Calculated properties

[r2SCAN] AlAs3O9 (#9): elastic modulus c46 = 2.8 GPa
[r2SCAN+U] Ba4Cu2Sc2O9 (#69): O 2p orbital occupancy per atom = 5.2, O 2p-band center vs. VBM (occupied states) = -1.75 eV